{"formula": "a-GeSe₂", "case": "reaction Se-Se + H2 → Se-H + H-Se of one molecule with one Se-Se bond, at one typical 2.35 Å bond, attacked Se bonded to 1 Se and 1 Ge, leaving Se bonded to 1 Se and 1 Ge at 94° to the bond", "xc": "PBE0-D3(BJ) on r2SCAN+rVV10 geometries", "remark": "barely checked against measurements; a learned potential made the glass; other bonds change too; probably about 0.2 eV too low, to judge by coupled cluster on molecules", "ΔE‡ (relative to the separated gas molecule and glass) [eV]": 1.77, "ETS − E(lowest state of the molecule beside the bond) [eV]": 1.94}
{"formula": "a-HfSiO₄", "case": "reaction Si-O + HCl → Si-Cl + H-O of one molecule with one Si-O bond, lowest obtained in a survey of bonds of the same type", "xc": "rev-vdW-DF2 on r2SCAN+rVV10 geometries", "remark": "barely checked against measurements; a learned potential made the glass; probably about 0.2 eV too low, to judge by coupled cluster on molecules; the search is unsure in glasses with a metal; the molecule may have easier ways to react; may be too high, as the bonds picked for it gave no value; the attacked bond doesn't fully break", "ΔE‡ (relative to the separated gas molecule and glass) [eV]": 1.83}